silver carbonate (Ag2CO3) in P21/m, carbon-site silicon (SiC), 1 in 6; PET-OMAD-S (machine-learned potential); substitutional energy -2.98 eV
Sc3CoIn3Ge2 in P31m, Pb substituting for Ge, 1 in 6; PET-OMAD-S (machine-learned potential); substitutional energy 1.25 eV
FeIr3 in Pm-3m, Au substituting for Fe, 1 in 8; DFT (PBEsol) (remark: doubtful); substitutional energy 1.37 eV
MgMo3S4 (magnesium molybdenum sulfide) in P-1, magnesium-site calcium (CaMg), 1 in 4; SevenNet-0 (machine-learned potential); substitutional energy -1.31 eV
HfTiNiSi2 (hafnium titanium nickel silicide) in I-4m2, hafnium-site niobium (NbHf), 1 in 5; vdW-DF2; substitutional energy 0.58 eV
Ga2Se2Te in I41md, tellurium-site chlorine (ClTe), 1 in 8; HSE06 hybrid DFT (remark: doubtful: it includes the strain energy of another functional's geometry); substitutional energy 0.56 eV
IrO2 in P42/mnm, Li substituting for Ir, 1 in 8; rMS-RPBEl (remark: doubtful: it includes the strain energy of another functional's geometry); substitutional energy -2.02 eV
MgScZr2C (magnesium scandium zirconium carbide) in P4/mmm, carbon-site oxygen (OC), 1 in 6; BEEF-vdW (remark: doubtful: it includes the strain energy of another functional's geometry); substitutional energy -4.20 eV
Na3InCl6 (sodium indium chloride) in R-3, chlorine-site bromine (BrCl), 1 in 18; DFT (PBEsol); substitutional energy 0.34 eV
AgTaS3 (silver tantalum sulfide) in Cmcm, silver-site gold (AuAg), 1 in 6; r2SCAN+SOC (remark: doubtful: it includes the strain energy of another functional's geometry); substitutional energy 0.35 eV
D022 vanadium trialuminide, vanadium-site gallium (Ga_V), 1 in 9; DFT-LDA (remark: doubtful: it includes the strain energy of another functional's geometry); substitutional energy 2.53 eV
Sr2IrAuC (strontium iridium gold carbide) in P4/mmm, strontium-site calcium (CaSr), 1 in 12; r2SCAN meta-GGA; substitutional energy -0.05 eV
Pt-Au-In compound Pt6AuIn in P4/mmm, platinum-site gallium (GaPt) (next to 4 Au and 8 Pt), 1 in 24; SOGGA; substitutional energy -1.07 eV
ordered Sn0.2Si0.8C in Cm, silicon-site germanium (GeSi) (site 1 of 4), 1 in 12; WC (remark: doubtful: it includes the strain energy of another functional's geometry); substitutional energy 1.26 eV
GaIn5P4Sb2 in Pm, indium-site tin (SnIn) (site 1 of 5), 1 in 10; r2SCAN meta-GGA (remark: doubtful); substitutional energy 1.22 eV
Pt-Au compound Pt3Au2 in P-3m1, gold-site copper (CuAu), 1 in 14; HSE06 hybrid DFT (remark: doubtful: it includes the strain energy of another functional's geometry); substitutional energy -0.64 eV
Y2Sc3InN6 (yttrium scandium indium nitride) in P2/m, nitrogen-site carbon (CN) (next to 4 Sc and 2 Y), 1 in 12; SOGGA (remark: doubtful: it includes the strain energy of another functional's geometry); substitutional energy 4.06 eV
B-vanadium pentoxide, vanadium-site tin (Sn_V), 1 in 12; AM05 (remark: doubtful: it includes the strain energy of another functional's geometry); substitutional energy 5.11 eV
AgGa2Se4 (silver gallium selenide) in P-42m, silver-site cadmium (CdAg), 1 in 4; r2SCAN+SOC (remark: doubtful: it includes the strain energy of another functional's geometry); substitutional energy -1.41 eV
Nb-Pd-Ag compound NbPd9Ag2 in P4/mmm, silver-site lithium (LiAg), 1 in 4; HSE06 hybrid DFT; substitutional energy -0.91 eV
Cr4Nb4CN3 in Amm2, nitrogen-site chlorine (ClN) (site 2 of 2), 1 in 6; DFT-LDA (remark: doubtful: it includes the strain energy of another functional's geometry); substitutional energy 4.69 eV
wurtz-stannite MnCu2SiSe4, silicon-site gallium (GaSi), 1 in 4; r2SCAN+rVV10; substitutional energy -0.39 eV
Co2ZrSi2 (cobalt zirconium silicide) in I4/mmm, silicon-site arsenic (AsSi), 1 in 10; DFT-LDA (remark: doubtful: it includes the strain energy of another functional's geometry); substitutional energy 0.72 eV
Li-Zr-Pd-Al compound LiZrPdAl in F-43m, lithium-site sodium (NaLi), 1 in 8; optB88-vdW (remark: doubtful: it includes the strain energy of another functional's geometry); substitutional energy 1.44 eV